Simulation summary

With r2SCAN meta-GGA, we obtain for K2Ag5In4 (Fmmm) a compression modulus of 38 GPa. With GGA-PBEsol, we obtain for MgCrB4 (Pbam) a compression modulus of 194 GPa. Calculations on Mg₂Rh₄GaGe (P4/mmm) with r2SCAN meta-GGA yield a compression modulus of 179 GPa. With r2SCAN meta-GGA, we obtain for PaTaO₅ (Pbcm) a compression modulus of 182 GPa. With GGA-PBEsol, we obtain for MgAg₆Sn (P4/mmm) a compression modulus of 100 GPa. Calculations on La₄Al₃O₁₀ (I4/mmm) with r2SCAN+rVV10 yield a compression modulus of 200 GPa. With r2SCAN meta-GGA, we obtain for Mg₂PbN (P6₃/mmc) a compression modulus of 69 GPa. Calculations on BaMg10Ag2 (Fmmm) with r2SCAN meta-GGA yield a compression modulus of 39 GPa. With r2SCAN meta-GGA, we obtain for YSc₄Zr (Amm2) a compression modulus of 57 GPa. With r2SCAN meta-GGA, we obtain for ZrAuIn (F-43m) a compression modulus of 119 GPa. Calculations on Ta7Mo5 (P4/mmm) with r2SCAN meta-GGA yield a compression modulus of 231 GPa. With GGA-PBEsol, we obtain for TiSnO₄ (Cmm2) a compression modulus of 183 GPa. With r2SCAN meta-GGA, we obtain for LaCu₃S₃ (R-3) a compression modulus of 79 GPa. Calculations on CuAsO₄ (C2/c) with r2SCAN meta-GGA yield a compression modulus of 34 GPa. Calculations on TaRu3 (Pm-3m) with r2SCAN meta-GGA yield a compression modulus of 299 GPa. Calculations on Al2O3 (Pbcn) with r2SCAN meta-GGA yield a compression modulus of 256 GPa. In experiments on Al2O3 (trigonal, R-3c), the bulk modulus is 253 GPa. Calculations on YMnGaO₅ (Pbam) with r2SCAN meta-GGA yield a compression modulus of 191 GPa. With r2SCAN meta-GGA, we obtain for γ-TiAl (P4/mmm) a compression modulus of 115 GPa. As measured, TiAl (γ, P4/mmm) has a bulk modulus of 110 GPa (298 K). Calculations on KScH2As2O8 (C2/c) with r2SCAN+rVV10 yield a compression modulus of 50 GPa. Calculations on YAl₃Cl₁₂ (P3₁12) with r2SCAN+rVV10 yield a compression modulus of 8 GPa. Calculations on Cd₂SnSiAs₄ (I-4) with r2SCAN+rVV10 yield a compression modulus of 64 GPa. Calculations on Y₂NiGe₆ (Amm2) with r2SCAN meta-GGA yield a compression modulus of 90 GPa. With r2SCAN+U, we obtain for LiNiSbO₄ (Imma) a compression modulus of 114 GPa. With r2SCAN meta-GGA, we obtain for KSrBi₂O₆ (I-42m) a compression modulus of 118 GPa.